* CsNdS₂ (cesium neodymium sulfide) in P6₃/mmc, (0001) in-plane biaxial strain of -1.5%: PBEsol+U net magnetization 0.75 μB/atom
* GaMoOCl₄ in C2: HSE net magnetization 0.14 μB/atom
* MnCaSi₂O₆ in R3̄, -2% uniaxial deformation along [112̄0]: DFT-LDA net magnetization 0.50 μB/atom
* TiVZn₄ intermetallic in F4̄3m: DFT-LDA (remark: not the ground state) net magnetization 0.24 μB/atom
* CuAcSeO₆ in P312: GGA-PBEsol (remark: doubtful: two programs disagree under PBEsol) net magnetization 0.22 μB/atom
* gupeiite (Fe₃Si), [110] axis strained by -3.6%, remaining dimensions unchanged: GGA-PBEsol net magnetization 1.07 μB/atom; vs measured: unstrained Fe3Si (DO3, Fm-3m): saturation moment per atom = 1.2 μB (extrapolated to 0 K)
* NbNi₂PO₇ in Cm: GGA-PBEsol (remark: not the ground state) net magnetization 0.36 μB/atom
* Cr2InGaO6 in Pm, on the lattice of Mo2InGaO6: r²SCAN net magnetization 0.60 μB/atom
* Mo₂MnVPt₄ intermetallic in Cmmm: r2SCAN+rVV10 (remark: doubtful) net magnetization 0.31 μB/atom
* Mo6Mn4CoPd in I4/mmm, on the lattice of V6Mn4CoPd: r²SCAN (remark: doubtful) net magnetization 0.61 μB/atom
* Ba₃Eu₃Ca₂Mg₄ intermetallic in I4/mmm: HSE (remark: not the ground state) net magnetization 1.92 μB/atom
* Rh₂CoNi intermetallic in C2/m: GGA-PBEsol net magnetization 0.80 μB/atom
* RuPbTeO₆ in P312, (0001) in-plane biaxial strain of +1%: DFT-LDA net magnetization 0.22 μB/atom
* CoPt₄Cd intermetallic in P4/mmm: r²SCAN net magnetization 0.48 μB/atom
* Ba₂OsBiO₆ (barium osmium bismuth oxide) in R3̄, at a pressure of 6 GPa: HSE (remark: not the ground state) net magnetization 0.30 μB/atom
* TiV2MoO6 in R3, +1.2% biaxial strain in the (11-20) plane: r2SCAN+rVV10 (remark: doubtful) net magnetization 0.20 μB/atom